r2SCAN predicts that tetragonal lithium strontium tin sulfide (Li2SrSnS4) (space group I-42m, no. 121) has a frequency of the strongest IR mode of 350 cm^-1, a band strength A of the most intense IR absorption of 1766 km/mol, a sum of infrared (IR) band intensities of 2922 km/mol and a highest polar LO phonon frequency of 425 cm^-1.
r2SCAN+U and HSE06 predicts that MnSe3O9 (space group Cc) has a frequency of the strongest IR mode of 791 cm^-1, a band strength A of the most intense IR absorption of 609 km/mol, a sum of infrared (IR) band intensities of 6057 km/mol and a highest polar LO phonon frequency of 997 cm^-1.
r2SCAN+U and HSE06 predicts that monoclinic K2Co(HPO3)2·2H2O (space group C2/m, no. 12) has a frequency of the strongest IR mode of 3497 cm^-1, a band strength A of the most intense IR absorption of 2811 km/mol, a sum of infrared (IR) band intensities of 10967 km/mol and a highest polar LO phonon frequency of 3534 cm^-1.
r2SCAN gives Rb2ScSi4O10F (space group I4/m) a frequency of the strongest IR mode of 1034 cm^-1, a band strength A of the most intense IR absorption of 5388 km/mol, a sum of infrared (IR) band intensities of 13709 km/mol and a highest polar LO phonon frequency of 1181 cm^-1.
r2SCAN+rVV10 and r2SCAN predicts that BaBAsS4 (space group Pnma) has a frequency of the strongest IR mode of 824 cm^-1, a band strength A of the most intense IR absorption of 1114 km/mol, a sum of infrared (IR) band intensities of 2745 km/mol and a highest polar LO phonon frequency of 955 cm^-1.
r2SCAN predicts that monoclinic RbLu(SO4)2 (space group P2/c, no. 13) has a frequency of the strongest IR mode of 1112 cm^-1, a band strength A of the most intense IR absorption of 2244 km/mol, a sum of infrared (IR) band intensities of 6899 km/mol and a highest polar LO phonon frequency of 1300 cm^-1.
r2SCAN+U and HSE06 gives rhombohedral manganese chromium tantalum oxide (Mn2CrTaO6) (space group R3, no. 146) a frequency of the strongest IR mode of 393 cm^-1, a band strength A of the most intense IR absorption of 3911 km/mol, a sum of infrared (IR) band intensities of 11433 km/mol and a highest polar LO phonon frequency of 800 cm^-1.
r2SCAN+rVV10 and r2SCAN predicts that orthorhombic vanadium oxide (V2O5) (space group Pnma, no. 62) has a frequency of the strongest IR mode of 514 cm^-1, a band strength A of the most intense IR absorption of 2555 km/mol, a sum of infrared (IR) band intensities of 9667 km/mol and a highest polar LO phonon frequency of 1111 cm^-1.
r2SCAN gives monoclinic Ti-Rh-Sn compound TiRhSn (space group Cm, no. 8) a frequency of the strongest IR mode of 239 cm^-1, a band strength A of the most intense IR absorption of 324 km/mol, a sum of infrared (IR) band intensities of 1557 km/mol and a highest polar LO phonon frequency of 280 cm^-1.
r2SCAN predicts that rhombohedral Zn4SeS3 (space group R3m, no. 160) has a frequency of the strongest IR mode of 265 cm^-1, a band strength A of the most intense IR absorption of 1053 km/mol, a sum of infrared (IR) band intensities of 2003 km/mol and a highest polar LO phonon frequency of 338 cm^-1.
r2SCAN+U and HSE06 gives CsUF6 (space group R-3) a frequency of the strongest IR mode of 493 cm^-1, a band strength A of the most intense IR absorption of 931 km/mol, a sum of infrared (IR) band intensities of 1679 km/mol and a highest polar LO phonon frequency of 568 cm^-1.
r2SCAN predicts that orthorhombic barium aluminum oxide (Ba2Al6O11) (space group Pnnm, no. 58) has a frequency of the strongest IR mode of 746 cm^-1, a band strength A of the most intense IR absorption of 973 km/mol, a sum of infrared (IR) band intensities of 13018 km/mol and a highest polar LO phonon frequency of 936 cm^-1.
r2SCAN+rVV10 and HSE06 predicts that rhombohedral potassium cerium sulfide (KCeS2) (space group R-3m, no. 166) has a frequency of the strongest IR mode of 180 cm^-1, a band strength A of the most intense IR absorption of 1159 km/mol, a sum of infrared (IR) band intensities of 1443 km/mol and a highest polar LO phonon frequency of 298 cm^-1.
r2SCAN gives orthorhombic CuInHfSeS2 (space group Cmcm, no. 63) a frequency of the strongest IR mode of 137 cm^-1, a band strength A of the most intense IR absorption of 1088 km/mol, a sum of infrared (IR) band intensities of 2860 km/mol and a highest polar LO phonon frequency of 304 cm^-1.
r2SCAN and HSE06 gives Ca2AgF6 (space group P-1) a frequency of the strongest IR mode of 331 cm^-1, a band strength A of the most intense IR absorption of 547 km/mol, a sum of infrared (IR) band intensities of 2364 km/mol and a highest polar LO phonon frequency of 495 cm^-1.
r2SCAN+rVV10 and r2SCAN gives orthorhombic Na2HPO3·5H2O (space group Pmn2_1, no. 31) a frequency of the strongest IR mode of 3460 cm^-1, a band strength A of the most intense IR absorption of 2608 km/mol, a sum of infrared (IR) band intensities of 17556 km/mol and a highest polar LO phonon frequency of 3603 cm^-1.
r2SCAN+U and HSE06 predicts that Mn2(HPO3)F2 (space group Pnma) has a frequency of the strongest IR mode of 1055 cm^-1, a band strength A of the most intense IR absorption of 860 km/mol, a sum of infrared (IR) band intensities of 3818 km/mol and a highest polar LO phonon frequency of 2547 cm^-1.
r2SCAN+U and HSE06 gives GaCrTeO6 (space group P42nm) a frequency of the strongest IR mode of 503 cm^-1, a band strength A of the most intense IR absorption of 2285 km/mol, a sum of infrared (IR) band intensities of 7064 km/mol and a highest polar LO phonon frequency of 799 cm^-1.
r2SCAN gives orthorhombic silver zinc scandium fluoride (Ag2ZnScF7) (space group Imm2, no. 44) a frequency of the strongest IR mode of 478 cm^-1, a band strength A of the most intense IR absorption of 502 km/mol, a sum of infrared (IR) band intensities of 3130 km/mol and a highest polar LO phonon frequency of 582 cm^-1.
r2SCAN gives rhombohedral bismuth scandium oxide (Bi3ScO6) (space group R-3, no. 148) a frequency of the strongest IR mode of 304 cm^-1, a band strength A of the most intense IR absorption of 1996 km/mol, a sum of infrared (IR) band intensities of 11044 km/mol and a highest polar LO phonon frequency of 631 cm^-1.
r2SCAN+U and HSE06 gives monoclinic strontium vanadium oxide (Sr2V3O9) (space group Cc, no. 9) a frequency of the strongest IR mode of 771 cm^-1, a band strength A of the most intense IR absorption of 2452 km/mol, a sum of infrared (IR) band intensities of 13047 km/mol and a highest polar LO phonon frequency of 978 cm^-1.
r2SCAN+rVV10 and r2SCAN predicts that α-ZrNI has a frequency of the strongest IR mode of 412 cm^-1, a band strength A of the most intense IR absorption of 2340 km/mol, a sum of infrared (IR) band intensities of 4658 km/mol and a highest polar LO phonon frequency of 670 cm^-1.
r2SCAN and HSE06 gives triclinic copper titanium oxide (CuTiO3) (space group P-1, no. 2) a frequency of the strongest IR mode of 612 cm^-1, a band strength A of the most intense IR absorption of 1031 km/mol, a sum of infrared (IR) band intensities of 6311 km/mol and a highest polar LO phonon frequency of 852 cm^-1.
r2SCAN gives benitoite-type KMgP3O9 a frequency of the strongest IR mode of 1262 cm^-1, a band strength A of the most intense IR absorption of 1924 km/mol, a sum of infrared (IR) band intensities of 8884 km/mol and a highest polar LO phonon frequency of 1351 cm^-1.